First-principles data

Cr substituting for Cu in stannite Cu2ZnGeS4 [I-42m] (1 in 10) was studied in r²SCAN, where its net spin moment of the cell equals 5 μB and its largest spin moment on one atom equals 3.765 μB.
Within rSCAN, As substituting for O in hexagonal LiO [P63/mmc] (2.78% As) is found to have a net spin moment of the cell of 1 μB and a largest spin moment on one atom of 0.322 μB.
Within GW (G₀W₀@HSE06), AlBiCd2O6 [R3] is found to have a theoretical gap between filled and empty levels of 2.454 eV.
KAsF6 [C2/m] was studied in GGA-PBEsol, where its theoretical band gap equals 5.47 eV.
GaIn3Sb4 [Pm-3m] was studied in SevenNet-0 (machine-learned potential), where its energy of formation equals 0.01 eV/atom.
Within r²SCAN, CdPbSe4Zn2 [I-4] is found to have a volume of 27.8 Å³/atom.
Within HSE, a neutral Co self-interstitial (Co_i) in C4CoHgN4S4 [C2] (periodic cell with 28 atoms) is found to have a theoretical widest gap near the Fermi level of 1.636 eV, a theoretical gap between filled and empty levels of 1.636 eV, a net spin moment of the cell of 7 μB and a largest spin moment on one atom of 2.666 μB.
Within WC, the (10-10) surface of Sr2NH [R-3m] (6.5 Å film) is found to have a theoretical band gap of 0.00 eV.